[PBEsol] CaRhGa3 (I4mm): computed band gap = 0.0 eV
[r2SCAN] Ta5Nb (Cmmm, #65) (remark: without LO-TO splitting): highest zone-center phonon = 192 cm-1
[r2SCAN] Ge5SnS4Se2 (P-3m1, #164) (remark: without LO-TO splitting): highest zone-center phonon = 245 cm-1
[r2SCAN] Hg4Se3Te (R3m, #160): volume = 31 Å³/atom
[r2SCAN] InGaSc4N6 (Cm, #8) (remark: without LO-TO splitting): highest zone-center phonon = 684 cm-1
[r2SCAN] MoPt3 (P63/mmc, #194) (remark: without LO-TO splitting): highest zone-center phonon = 202 cm-1
[HSE06] ferroelectric lithium niobate (R3c, #161), 6 GPa: computed band gap = 5.2 eV [lab value: LiNbO3 (R3c) at ambient pressure: optical gap 3.8 eV (single crystal, onset of fundamental absorption, approximate)]
[r2SCAN] HfSe (P-6m2, #187): lattice constant a = 3.515 Å, lattice constant c = 3.614 Å, density = 11.06 g/cm³, mean distance to the nearest neighbour = 2.717 Å, shortest distance from Hf to another atom = 2.717 Å
[SevenNet-l3i5 (machine-learned potential)] AuAsO2 (P21/m), -0.8% biaxial strain in the (001) plane (remark: doubtful: it relaxed to a cell whose proportions differ from the given one's by over 8%): energy relative to the unstrained cell = 0.394 meV/atom, mean in-plane stress, positive in tension = -0.470 GPa
[PBEsol] GaAl3As3P (R3m, #160) (remark: without LO-TO splitting): highest zone-center phonon = 399 cm-1
[MACE-MPA-0 (machine-learned potential)] VPtO4 (I41md) (remark: not the ground state): bulk modulus = 219 GPa
[evGW0@PBEsol] LaScTa2O8 (C2): computed band gap = 6.0 eV
[r2SCANh] wurtzite magnesium telluride: computed band gap = 3.7 eV [lab value: band gap 3.49 eV (β, wurtzite, direct)]
[LDA (VWN)] VS2 (R-3m), +1.6% biaxial strain in the (0001) plane, other dimensions held: density of states within about 0.2 eV of the Fermi level = 0.800 states/eV per atom, mean Fermi velocity = 2.742 10⁵ m/s, largest spin moment on one atom = 0.000 μB
[MS-PBEl] AuIn2Ga (R3m, #160): volume = 23 Å³/atom
[PBEsol] CuGeAsSe (R3m): elastic constant C13 = 43.34 GPa, elastic constant C33 = 134.6 GPa, elastic constant C44 = 28.40 GPa, Poisson's ratio (Hill average) = 0.328, longitudinal speed of sound in a polycrystal = 4.420 km/s, transverse speed of sound in a polycrystal = 2.238 km/s
[LDA+SOC] elpasolite K2NaInF6: highest zone-centre vibration of the computed cell = 553.6 cm⁻¹
[r2SCAN] ScAgS2 (P-3m1, #164): electron effective mass = 0.54 m_e
[MACE-MPA-0 (machine-learned potential)] YSc2In2N5 (Cm): formation energy = -1.0 eV/atom
[EAM (force field)] Pt2AgCu (P4mm, #99): volume = 14 Å³/atom
[PBEsol+SOC] LaCeTiAlO6 (R3, #146): magnetic moment = 0.2 μB/atom
[LDA] Ga5N2P2As (Imm2): hole mass (harmonic mean over directions) = 0.169 m_e
[rVV10] MgAu2F8 (C2/m, #12), ε_biax = -4.5% in the (001) plane, all other strains zero: lowest optical phonon at the zone centre (negative if imaginary) = -47.74 cm⁻¹
[SevenNet-l3i5+D3(BJ) (machine-learned potential)] GaAlN2 (P3m1, #156), ε_biax = +2.4% in the (10-10) plane, all other strains zero: energy relative to the unstrained cell = 16.86 meV/atom, mean in-plane stress, positive in tension = 9.802 GPa